Simulation summary

| compound | symmetry | functional | electron occupation of the 5p subshell per indium atom | barycentre of the filled part of the In 5p band referenced to the Fermi energy [eV] | electron occupation of the 2p subshell per carbon atom | barycentre of the filled part of the C 2p band referenced to the Fermi energy [eV] |
|---|---|---|---|---|---|---|
| Ti3CrIn2C2 | P3m1 | DFT (r2SCAN) | 2.3 | -2.97 | 3.4 | -3.74 |